Simulation summary

Crystal	Case	Theory	Remark	Result
InGaZnO₄ (R3m) containing 3.1×10²¹ cm⁻³ of Sb_Ga defects (25% of Ga sites)	Ga and Zn on separate crystal planes, periodically arranged neutral dopants, cell fixed to the undoped r2SCAN one, spin-orbit interaction omitted	LAK on r2SCAN geometries	not checked against measurements	shift of the valence band edge on doping (aligned at the host's cores) 0.016 eV; spectral weight kept by the valence band edge 86 %; share of the valence band edge on Sb 0.3 %
Fd-3m Si_(1−x)Ga_x with x = 1.56% (7.7×10²⁰ substitutional Ga atoms per cm³)	neutral dopants arranged periodically, fixed undoped r2SCAN cell, without spin-orbit interaction	LAK on r2SCAN geometries	not checked against measurements	shift of the valence band edge on doping (aligned at the host's cores) 0.140 eV; spectral weight kept by the valence band edge 93 %; share of the valence band edge on Ga 5.9 %; shift of the conduction band edge on doping (aligned at the host's cores) 0.062 eV; spectral weight kept by the conduction band edge 99 %; share of the conduction band edge on Ga 1.2 %
heavily Ge-doped ZnO (P6₃mc) at a doping level of 5.9×10²⁰ cm⁻³ (1.39% of Zn replaced)	neutral dopants arranged periodically, fixed undoped r2SCAN cell, without spin-orbit interaction	LAK on r2SCAN geometries	not checked against measurements	shift of the valence band edge on doping (aligned at the host's cores) -0.017 eV; spectral weight kept by the valence band edge 94 %; share of the valence band edge on Ge 0.0 %; shift of the conduction band edge on doping (aligned at the host's cores) -0.107 eV; spectral weight kept by the conduction band edge 96 %; share of the conduction band edge on Ge 2.1 %
monoclinic Ga₂O₃ (β phase, C2/m) with a substitutional Ge density of 6.3×10²⁰/cm³ (1.67% of the Ga lattice sites)	periodic neutral impurity centers of C_1h symmetry, 4 O in the first coordination shell, pristine r2SCAN lattice vectors, non-SOC calculation	TASK on r2SCAN geometries	not checked against measurements; another form is close in energy, and other methods may prefer it	shift of the valence band edge on doping (aligned at the host's cores) -0.022 eV; spectral weight kept by the valence band edge 98 %; share of the valence band edge on Ge 0.0 %; shift of the conduction band edge on doping (aligned at the host's cores) -0.095 eV; spectral weight kept by the conduction band edge 99 %; share of the conduction band edge on Ge 2.0 %
SiGe:P (F-43m, N_P = 8.7×10²⁰ cm⁻³, 3.7% of Si sites)	chemically ordered alloy, periodic neutral impurities, r2SCAN lattice of the undoped host, spin-orbit coupling neglected	LAK on r2SCAN geometries	not checked against measurements	shift of the valence band edge on doping (aligned at the host's cores) -0.062 eV; spectral weight kept by the valence band edge 98 %; share of the valence band edge on P 1.4 %; shift of the conduction band edge on doping (aligned at the host's cores) -0.059 eV; spectral weight kept by the conduction band edge 96 %; share of the conduction band edge on P 4.1 %
ZnO (P63mc) with In on 2.78% of the Zn sites (1.2×10²¹ cm⁻³)	periodic array of neutral dopants, at the undoped r2SCAN lattice, no spin-orbit coupling	DFT (r2SCAN)	not checked against measurements	shift of the valence band edge on doping (aligned at the host's cores) -0.017 eV; spectral weight kept by the valence band edge 94 %; share of the valence band edge on In 0.1 %; shift of the conduction band edge on doping (aligned at the host's cores) -0.148 eV; spectral weight kept by the conduction band edge 98 %; share of the conduction band edge on In 6.3 %
3C-SiC crystal (F-43m) with 3.0×10²¹ boron atoms per cubic centimeter incorporated on 6.25% of its silicon sites	neutral dopants arranged periodically, fixed undoped r2SCAN cell, without spin-orbit interaction	HSE06 on r2SCAN geometries	not checked against measurements	shift of the valence band edge on doping (aligned at the host's cores) 0.354 eV; spectral weight kept by the valence band edge 97 %; share of the valence band edge on B 2.5 %; shift of the conduction band edge on doping (aligned at the host's cores) 0.264 eV; spectral weight kept by the conduction band edge 99 %; share of the conduction band edge on B 0.9 %
Pb-doped SiGe (F-43m, 7.3×10²⁰ cm⁻³, 3.12% of Ge sites substituted)	chemically ordered alloy, periodic neutral impurities, r2SCAN lattice of the undoped host, spin-orbit coupling neglected	DFT (r2SCAN)	not checked against measurements	shift of the valence band edge on doping (aligned at the host's cores) 0.048 eV; spectral weight kept by the valence band edge 97 %; share of the valence band edge on Pb 3.6 %; shift of the conduction band edge on doping (aligned at the host's cores) 0.000 eV; spectral weight kept by the conduction band edge 98 %; share of the conduction band edge on Pb 2.1 %
heavily Ga-doped ZnO (P6₃mc) at a doping level of 5.9×10²⁰ cm⁻³ (1.39% of Zn replaced)	neutral dopants arranged periodically, fixed undoped r2SCAN cell, without spin-orbit interaction	TASK on r2SCAN geometries	not checked against measurements	shift of the valence band edge on doping (aligned at the host's cores) -0.022 eV; spectral weight kept by the valence band edge 97 %; share of the valence band edge on Ga 0.0 %; shift of the conduction band edge on doping (aligned at the host's cores) -0.069 eV; spectral weight kept by the conduction band edge 99 %; share of the conduction band edge on Ga 1.5 %
heavily Mg-doped GaN (P6₃mc) at a doping level of 6.1×10²⁰ cm⁻³ (1.39% of Ga replaced)	neutral dopants arranged periodically, fixed undoped r2SCAN cell, without spin-orbit interaction	DFT (r2SCAN)	not checked against measurements	shift of the valence band edge on doping (aligned at the host's cores) 0.043 eV; spectral weight kept by the valence band edge 92 %; share of the valence band edge on Mg 0.3 %; shift of the conduction band edge on doping (aligned at the host's cores) 0.050 eV; spectral weight kept by the conduction band edge 99 %; share of the conduction band edge on Mg 0.1 %
Si₃Ge in the P-4m2 structure with 4.17% Al occupancy of the Si sublattice (1.5×10²¹ cm⁻³)	ordered alloy, periodic array of neutral dopants, site beside 2 Si and 2 Ge, at the undoped r2SCAN lattice, site symmetry mm2, no spin-orbit coupling	TASK on r2SCAN geometries	not checked against measurements; another form is close in energy, and other methods may prefer it	shift of the valence band edge on doping (aligned at the host's cores) 0.194 eV; spectral weight kept by the valence band edge 94 %; share of the valence band edge on Al 3.6 %; shift of the conduction band edge on doping (aligned at the host's cores) 0.102 eV; spectral weight kept by the conduction band edge 98 %; share of the conduction band edge on Al 2.0 %
2H-MoSe2 (P63/mmc) with Ta on 2% of the Mo sites (3.2×10²⁰ cm⁻³)	bulk layered crystal, periodic array of neutral dopants, at the undoped r2SCAN+rVV10 lattice, no spin-orbit coupling	LAK on r2SCAN+rVV10 geometries	not checked against measurements	shift of the valence band edge on doping (aligned at the host's cores) 0.041 eV; spectral weight kept by the valence band edge 96 %; share of the valence band edge on Ta 1.8 %; shift of the conduction band edge on doping (aligned at the host's cores) 0.018 eV; spectral weight kept by the conduction band edge 98 %; share of the conduction band edge on Ta 0.2 %
2H-phase MoSe₂ (P63/mmc) with 4.17% Nb-for-Mo substitution (dopant concentration 6.7×10²⁰ cm⁻³)	layered bulk, neutral dopants in a periodic supercell, undoped r2SCAN+rVV10 lattice parameters, without SOC	LAK on r2SCAN+rVV10 geometries	not checked against measurements	shift of the valence band edge on doping (aligned at the host's cores) 0.072 eV; spectral weight kept by the valence band edge 96 %; share of the valence band edge on Nb 3.1 %; shift of the conduction band edge on doping (aligned at the host's cores) 0.035 eV; spectral weight kept by the conduction band edge 98 %; share of the conduction band edge on Nb 0.5 %
InAs:Cd (F-43m, N_Cd = 5.6×10²⁰ cm⁻³, 3.12% of In sites)	periodic doping, neutral charge state, lattice vectors held at pristine r2SCAN+rVV10 values, SOC off	TASK on r2SCAN geometries	not checked against measurements	shift of the valence band edge on doping (aligned at the host's cores) 0.073 eV; spectral weight kept by the valence band edge 98 %; share of the valence band edge on Cd 1.9 %; shift of the conduction band edge on doping (aligned at the host's cores) 0.074 eV; spectral weight kept by the conduction band edge 99 %; share of the conduction band edge on Cd 1.2 %
ZnO (P63mc) with Mo on 2.08% of the Zn sites (8.8×10²⁰ cm⁻³)	periodic array of neutral dopants, at the undoped r2SCAN lattice, no spin-orbit coupling	DFT (r2SCAN)	not checked against measurements	shift of the valence band edge on doping (aligned at the host's cores) -0.014 eV; spectral weight kept by the valence band edge 84 %; share of the valence band edge on Mo 0.2 %; spin splitting of the valence band edge (minority minus majority) 0.003 eV; shift of the conduction band edge on doping (aligned at the host's cores) -0.043 eV; spectral weight kept by the conduction band edge 98 %
GaAs:Cd (F-43m, N_Cd = 3.4×10²⁰ cm⁻³, 1.56% of Ga sites)	neutral dopants arranged periodically, fixed undoped r2SCAN cell, without spin-orbit interaction	DFT (r2SCAN)	not checked against measurements	shift of the valence band edge on doping (aligned at the host's cores) 0.073 eV; spectral weight kept by the valence band edge 92 %; share of the valence band edge on Cd 2.4 %; shift of the conduction band edge on doping (aligned at the host's cores) 0.030 eV; spectral weight kept by the conduction band edge 98 %; share of the conduction band edge on Cd 0.2 %